compound & case & theory & remark & result \\
\hline
fluorinated β-phase Ga2O3(010) with 11.6 F per square nanometre & ligand transfer F* + AlCl(CH3)2 → Cl* + AlF(CH3)2, which hands Cl to a top Ga atom (originally bonded to 3 F and 2 O; already with 1 Cl in place of as many F), simulation cell with a 1.37 nm² cross-section parallel to the surface & ωB97M-V//r2SCAN+rVV10 & not checked against measurements; other bonds change too; the ligand ends on another atom; the surface is metastable, as it has a lower form & reaction energy at infinite separation of both reactants and products -0.59 eV; product desorption energy 1.41 eV \\
amorphous SiO2 with 4.1×10¹⁴ OH/cm² & reaction O-H* + Ru(PhEt)(Et-chd) → O-Ru(Et-chd)(PhEt·H)* (Ru(PhEt)(Et-chd) = (1-ethyl-1,4-cyclohexadiene)(ethylbenzene)ruthenium), cell footprint 1.45 nm² & HSE06-D3(BJ)//r2SCAN+rVV10 & not checked against measurements; one patch of a glass that a learned potential made; the slab has a lower form & adsorbed-product state energy with respect to the isolated reactants -0.90 eV \\
AlN(0001), with NH2 on three in four of the top Al atoms and NH3 on the rest, carrying the product of N-H* + Ru(EtCp)2 → N-Ru(EtCp)* + EtCpH & reaction Ru(EtCp)* + H2 → RuH* + EtCpH, cell footprint 1.00 nm² & r2SCAN+rVV10 & not checked against measurements; a structure isn't fully relaxed; the polar slab has an unscreened field; the precursor's own reaction is doubtful; the reference surface relaxed to a lower form & reaction energy including product desorption, relative to the separated reactants 3.51 eV; desorption energy of the gaseous by-product 2.55 eV \\
decomposition of adsorbed Rh(CH3)(PF3)2 to adsorbed Rh(PF3)2 and adsorbed CH3 on the Rh(211) surface & - & r2SCAN+rVV10//rev-vdW-DF2 & this method puts whole depositions too far uphill; the slab's lower magnetic state isn't used & reaction energy at infinite separation of the adsorbed species -0.65 eV \\
CH loss from cyclo[C(CCH)CCHCHCHCH]* on Mo(110) to give cyclo[C(C)CCHCHCHCH]* and CH* & - & rev-vdW-DF2 & not checked against measurements & reaction energy at infinite separation of the adsorbed species -0.04 eV \\
ring opening of adsorbed cyclo[CH(O)CHCHCHCH] to CHCHCHCHCHO* on Ru(0001) & - & rev-vdW-DF2 & not checked against measurements & reaction energy at infinite separation of the adsorbed species -0.54 eV \\
dissociation step Mo(NH)Cl4(ad) → MoCl4(ad) + NH(ad) on β-Mo2N(001) with mixed Mo/N termination & - & r2SCAN+rVV10//rev-vdW-DF2 & this method puts whole depositions too far uphill; may include the slab's own magnetism & reaction energy at infinite separation of the adsorbed species -0.81 eV \\
amorphous HfO2 with 6.7×10¹⁴ OH/cm² & reaction O-[C8H11O2Si]* + Hf(NMe2)4 → O-Hf(NMe2)3* + [C8H11O2Si]NMe2* (Hf(NMe2)4 = tetrakis(dimethylamido)hafnium) at a full inhibitor layer of trimethoxy(phenyl)silane (bound by SiPh(OMe)3 + H* → SiC8H11O2* + CH4O; 2.5 per nm²), less one molecule per cell,, cell footprint 1.19 nm² & r2SCAN+rVV10 & not checked against measurements; one patch of a glass that a learned potential made; the reference layer relaxed to a lower form & adsorbed-product state energy with respect to the isolated reactants 0.00 eV \\
the reaction CH2NH* → CHNH* + H* on Ni/Si-terminated NiSi(111) & - & r2SCAN+rVV10//rev-vdW-DF2 & not checked against measurements & reaction energy at infinite separation of the adsorbed species 0.06 eV \\
reaction Ru(C6H6)(chd)* → Ru(cyclo[CCHCHCHCHCH])(chd)* + H* on Al-terminated RuAl(100) & chd: 1,3-cyclohexadiene & rev-vdW-DF2 & this method puts whole depositions too far uphill & reaction energy at infinite separation of the adsorbed species -2.05 eV \\
the reaction CoO(tmeda)* → Co(tmeda)* + O* on Co(0001) & tmeda: tetramethylethylenediamine & r2SCAN+rVV10//rev-vdW-DF2 & this method puts whole depositions too far uphill & reaction energy at infinite separation of the adsorbed species 0.23 eV \\
H/Si(001)-(2×1) with one P atom at the nearest like surface site not directly bonded to the active site & reaction H* + H* → H2(g) (recombinative desorption) at neighbouring atoms of two dimers in one row (Si-H and Si-H), P not H-terminated, 2.36 nm² slab cell & ωB97M-V//r2SCAN+rVV10 & not checked against measurements & reaction energy with products at infinite separation 2.70 eV; pre-desorption reaction energy (to adsorbed products) 2.65 eV; desorption energy of the gaseous product 0.06 eV \\
clean GaN(10-10) & reaction NH3(g) → NH2* + H* (dissociative adsorption; NH2 goes to the Al atom and H to the N atom) at two bonded surface atoms (bare Al and bare N), 1.32 nm² cell & r2SCAN+rVV10 & not checked against measurements; a state may be no true minimum & energy of reaction, from isolated reactants to product -2.32 eV \\
reaction Rh(acac)3* → Rh(CH3C(O)CHC(CH2)O)(acac)2* + H* on Si-terminated MnP-type RhSi(011) (axes b < a < c) & acac: acetylacetonate & RPBE//rev-vdW-DF2 & this method puts whole depositions too far uphill & reaction energy at infinite separation of the adsorbed species -1.53 eV \\
loss of one I atom from adsorbed Al(CH3)3I to the Cu(111) surface, leaving Al(CH3)3* and I* & - & rev-vdW-DF2 & this method puts whole depositions too far uphill; an adsorbate has partly split & reaction energy at infinite separation of the adsorbed species -0.28 eV \\
loss of one H atom from adsorbed AlH3Cl to the Ir(111) surface, leaving AlH2Cl* and H* & - & optB88-vdW//rev-vdW-DF2 & this method puts whole depositions too far uphill; a bond is so stretched that an adsorbate may be little more than its pieces & reaction energy at infinite separation of the adsorbed species 0.00 eV \\
otherwise H-covered diamond(001)-2×1 & reaction CH3* → CH2* + H* (decomposition of an adsorbed fragment; the group's H moves to a surface C atom that is bonded to its site) at the two atoms of one dimer (C-CH3 and bare C), cell cross-section 1.01 nm² parallel to the surface & HSE06-D3(BJ)//r2SCAN+rVV10 & not checked against measurements & reaction energy ΔE -0.25 eV \\
SiF2* dissociation into SiF* and F* on Si-terminated C54 TiSi2(111) with 17.6 Si adatoms per nm² & 1.36 nm² of surface per periodic cell & r2SCAN+rVV10//rev-vdW-DF2 & not checked against measurements; the surface itself rearranges; the layer rearranges into a lower form than its reference; the layer has a lower arrangement that the search missed; the search may have missed a lower arrangement of the layer & reaction energy at infinite separation of the adsorbed species 0.22 eV \\
amorphous TiO2 with 4.1 OH per nm² & reaction MoCl5 → MoCl4* + Cl* at a full inhibitor layer of aniline (bound by aniline + OH* → C6H6N* + H2O; 2.7 per nm²), 1.46 nm² cell & HSE06-D3(BJ)//r2SCAN+rVV10 & not checked against measurements; one patch of a glass that a learned potential made & adsorbed-product state energy with respect to the isolated reactants -2.24 eV \\
bare TiN(100) slab & reaction [C6H6N]* + Ru(PhEt)(Et-chd) → [C6H6N]Ru(PhEt)* + Et-chd (Ru(PhEt)(Et-chd) = (1-ethyl-1,4-cyclohexadiene)(ethylbenzene)ruthenium) at a full inhibitor layer of aniline (bound by aniline → C6H6N* + ½ H2; 4.5 per nm²), less one molecule per cell,, cell footprint 1.78 nm² & r2SCAN+rVV10 & not checked against measurements & adsorbed-product state energy with respect to the isolated reactants 0.53 eV; reaction energy including product desorption, relative to the separated reactants 1.12 eV \\
the reaction Ti(cyclo[CCHCHCHCH])Cl3* → TiCl3* + cyclo[CCHCHCHCH]* on Al-terminated γ-TiAl(110) & - & RPBE//rev-vdW-DF2 & this method puts whole depositions too far uphill; may include the slab's own magnetism & reaction energy at infinite separation of the adsorbed species 0.57 eV \\
reaction TaNBr* + H* → TaN* + HBr* on N-terminated ε-TaN(10-11) & - & optB88-vdW//rev-vdW-DF2 & this method puts whole depositions too far uphill & reaction energy at infinite separation of the adsorbed species 2.75 eV \\
clean tungsten (110) surface & reaction HfCp2Me2 → Hf(C5H5)2Me* + Me* (HfCp2Me2 = bis(cyclopentadienyl)dimethylhafnium) at a full inhibitor layer of butanal (bound by butanal → C4H7O* + ½ H2; 4.0 per nm²), less one molecule per cell,, cell footprint 1.48 nm² & rev-vdW-DF2//r2SCAN+rVV10 & not checked against measurements; other bonds change too; the inhibitors move aside, over an unknown barrier & adsorbed-product state energy with respect to the isolated reactants -1.60 eV \\
dissociation of adsorbed CH3C(CH2)CH3 into CH3C(CH2)CH2* and H* on Si-terminated t-MoSi2(112) (tetragonal) & - & optB88-vdW//rev-vdW-DF2 & not checked against measurements & reaction energy at infinite separation of the adsorbed species -0.22 eV \\
CHNH2* → CHNH* + H* on the Sc/Si-terminated ScSi(010) surface (lattice constants c < a < b) & - & r2SCAN+rVV10//rev-vdW-DF2 & not checked against measurements & reaction energy at infinite separation of the adsorbed species -0.80 eV \\
otherwise pristine Si(001)-2×1 surface except for one Ge atom located just underneath the site & reaction Cl* + H* → HCl(g) (recombinative desorption) at neighbouring atoms of two dimers in one row (Si-Cl and Si-H), cell cross-section 2.36 nm² parallel to the surface & RPBE//r2SCAN+rVV10 & not checked against measurements & reaction energy with products at infinite separation 2.03 eV \\
loss of one H atom from adsorbed CH2OH to the Pt(111) surface, leaving HCHO* and H* & - & optB88-vdW//rev-vdW-DF2 & not checked against measurements & reaction energy at infinite separation of the adsorbed species 0.46 eV \\
amorphous Al2O3 with 7.2 OH per nm² & reaction O-H* + MoOCl4 → O-MoOCl3* + HCl at a full inhibitor layer of bis(dimethylamino)dimethylsilane (bound by SiMe2(NMe2)2 + H* → SiC4H12N* + C2H7N; 1.8 per nm²), less one molecule per cell,, 1.11 nm² cell & HSE06-D3(BJ)//r2SCAN+rVV10 & not checked against measurements; one patch of a glass that a learned potential made; other bonds change too; the slab has a lower form & adsorbed-product state energy with respect to the isolated reactants -1.93 eV; reaction energy including product desorption, relative to the separated reactants -1.57 eV \\
CoAl(110) surface reaction H2O(ad) + O(ad) → 2 OH(ad) (Al/Co termination) & - & rev-vdW-DF2 & not checked against measurements & reaction energy at infinite separation of the adsorbed species -0.51 eV \\
amorphous Si3N4 with 4.3 NH2 and 4.3 NH per nm² & reaction NH2* + OctPO3H2 → C8H18O3P* + NH3 (OctPO3H2 = octylphosphonic acid), 2.33 nm² cell & r2SCAN+rVV10 & not checked against measurements; its edge-sharing tetrahedra may be unusually reactive; one patch of a glass that a learned potential made; other bonds change too; the slab has a lower form & adsorbed-product state energy with respect to the isolated reactants -2.19 eV; reaction energy including product desorption, relative to the separated reactants -1.31 eV; desorption energy of the gaseous by-product 0.89 eV \\
*SiCl2I2 → *SiCl2I + *I on NiSi2(111) (Si-terminated) & - & rev-vdW-DF2 & not checked against measurements & reaction energy at infinite separation of the adsorbed species -1.24 eV \\
amorphous Ta2O5 with 4.7×10¹⁴ OH/cm² & reaction O-H* + HfCp(OMe)3 → O-Hf(OMe)3* + CpH (HfCp(OMe)3 = (cyclopentadienyl)trimethoxohafnium), cell footprint 1.27 nm² & rev-vdW-DF2//r2SCAN+rVV10 & not checked against measurements; one patch of a glass that a learned potential made; the slab has a lower form & adsorbed-product state energy with respect to the isolated reactants -1.39 eV; reaction energy including product desorption, relative to the separated reactants -1.07 eV; desorption energy of the gaseous by-product 0.32 eV \\